With PBEsol, we obtain for Ti-site Fe in Ti2InN [P6_3/mmc] (1 in 16) a substitution energy E_sub of 2.6 eV.
With HSE06, we obtain for a neutral Na monovacancy in post-perovskite NaZnF3 (30-atom cell, from the pure elements) (remark: doubtful: it includes the strain energy of another functional's geometry) an E_f of 6.9 eV.
With PBEsol+DMFT, we obtain for Ba2Fe2OSe2F2 [I4/mmm] a calculated E_gap of 2.0 eV.
With LDA, we obtain for NbSn3S8 [P2/m] (remark: doubtful: it includes the strain energy of another functional's geometry) a heat of formation of -0.6 eV atom⁻¹.